| formula | space group | theory | volume [Å³/atom] |
|---|---|---|---|
| intermetallic CoPd | R-3m | DFT-PBEsol | 12.7 |